DFT results

We ran HSE06 on tetragonal CuMn5S8 [I-4m2] and found that its average DOS within approximately ±0.4 eV of the Fermi level is 0.298 states/eV per atom, its DOS spin polarization near EF is 98.61 % and its largest single-site spin moment (m_max) is 3.976 μ_B.
When substitutional Ni on the Co site in cubic HfCo4Ag [F-43m] (1 out of 16) is calculated with HISS, the average DOS within approximately ±0.4 eV of the Fermi level is 0.292 states/eV per atom, the DOS spin polarization near EF is 8.77 %, the total spin moment ms of the cell is 26.67 μ_B and the largest single-site spin moment (m_max) is 2.083 μ_B.
When substitutional Ag on the Au site in cubic Nb6RuAu [Pm-3] (1 out of 4) is calculated with HSE06, the average DOS within approximately ±0.4 eV of the Fermi level is 0.582 states/eV per atom.
We ran r2SCAN on a neutral P vacancy (6-fold site) in La2Pd4P3 [C2] (36-atom cell) and found that its average DOS within approximately ±0.4 eV of the Fermi level is 0.312 states/eV per atom.
We ran r2SCAN+SOC on tetragonal La2Pd4Al3Si [P-4m2] and found that its average DOS within approximately ±0.4 eV of the Fermi level is 0.575 states/eV per atom.
We ran r2SCAN on a neutral Si-on-Ni antisite defect (site 1 of 3) in tetragonal Ca2Ni4AlSi3 [P-4m2] (30-atom supercell) and found that its average DOS within approximately ±0.4 eV of the Fermi level is 0.520 states/eV per atom.
We ran PBEsol on Ca2Rh3CuSb4 [C222] and found that its average DOS within approximately ±0.4 eV of the Fermi level is 0.542 states/eV per atom.
When SrPdGe3 [Fmm2] is calculated with TPSS, the average DOS within approximately ±0.4 eV of the Fermi level is 0.338 states/eV per atom.
When LaCoSi3 [I4mm] is calculated with TM, the average DOS within approximately ±0.4 eV of the Fermi level is 0.369 states/eV per atom.
We ran r2SCAN-L on a neutral Co-on-Ni antisite defect (next to 8 Al, 2 Co and 4 Rh) in triclinic Rh3CoNi3Al7 [P1] (28-atom supercell) and found that its average DOS within approximately ±0.4 eV of the Fermi level is 0.480 states/eV per atom.
We ran r2SCAN on substitutional Sn on the Rh site in L12 VRh3 (1 out of 24) (remark: doubtful: the average over energy may be far from the value at the Fermi level itself, and can even change the other way) and found that its average DOS within approximately ±0.4 eV of the Fermi level is 0.720 states/eV per atom.
We ran r2SCAN on substitutional La on the Ba site (12-fold site) in tetragonal BaGe3 [I4/mmm] (1 out of 8) and found that its average DOS within approximately ±0.4 eV of the Fermi level is 0.370 states/eV per atom.
We ran PBEsol on a neutral N vacancy in tetragonal Ti6Ga2N [P4/mmm] (36-atom supercell) and found that its average DOS within approximately ±0.4 eV of the Fermi level is 1.089 states/eV per atom.
When tetragonal Y8InSe4 [I4/m] is calculated with r2SCAN, the average DOS within approximately ±0.4 eV of the Fermi level is 0.626 states/eV per atom.
When a neutral Cu vacancy (site 2 of 2) in tetragonal Cu3AlS4 [I-42m] (40-atom supercell) is calculated with LDA, the average DOS within approximately ±0.4 eV of the Fermi level is 0.647 states/eV per atom.
We ran BEEF-vdW on a neutral F interstitial in orthorhombic SnGe2 [Pmm2] (24-atom supercell) and found that its average DOS within approximately ±0.4 eV of the Fermi level is 0.136 states/eV per atom.
When orthorhombic RhPtAl2 [Cmmm] is calculated with WC, the average DOS within approximately ±0.4 eV of the Fermi level is 0.328 states/eV per atom.
We ran BEEF-vdW on substitutional Co on the Ni site (site 5 of 5) in tetragonal PtNi12Sb3 [P4/mmm] (8.33% Co doping) and found that its average DOS within approximately ±0.4 eV of the Fermi level is 1.189 states/eV per atom, its DOS spin polarization near EF is -13.48 %, its total spin moment ms of the cell is 1.509 μ_B and its largest single-site spin moment (m_max) is 0.367 μ_B.
When Ge substituting for Al in FeGa4Al [I4/mcm] (1 in 4) is calculated with HSE06, the average DOS within approximately ±0.4 eV of the Fermi level is 0.311 states/eV per atom, the DOS spin polarization near EF is -18.64 %, the total spin moment ms of the cell is 7.958 μ_B and the largest single-site spin moment (m_max) is 2.602 μ_B.
When substitutional Ti on the Sc site (12-fold site) in hexagonal Sc6ZnTe2 [P-62m] (1 out of 18) is calculated with r2SCAN+SOC, the average DOS within approximately ±0.4 eV of the Fermi level is 1.017 states/eV per atom.
When tetragonal LuScNiGa [I4/mmm] is calculated with vdW-DF, the average DOS within approximately ±0.4 eV of the Fermi level is 0.612 states/eV per atom.
When substitutional Co on the Fe site in tetragonal FeIrO4 [I41md] (1 out of 4) is calculated with HSE06 (remark: doubtful: the cell isn't fully relaxed), the average DOS within approximately ±0.4 eV of the Fermi level is 0.054 states/eV per atom, the DOS spin polarization near EF is 29.23 %, the total spin moment ms of the cell is 1.002 μ_B and the largest single-site spin moment (m_max) is 1.819 μ_B.
We ran r2SCAN on tetragonal Nb6WPd [I4/mmm] and found that its average DOS within approximately ±0.4 eV of the Fermi level is 0.809 states/eV per atom.
When tetragonal AuLi4 [I4/m] is calculated with HSE06, the average DOS within approximately ±0.4 eV of the Fermi level is 0.299 states/eV per atom.